DFT results

With HSE06, we obtain for interstitial O in amorphous In-Ga oxide (In:Ga = 1:5) (mean over sites) (remark: a learned potential made the glass; not checked against measurements; a lower hop is often missed) a lowest single-hop barrier (charge -2, the spare oxide ion moves on) of 0.89 eV.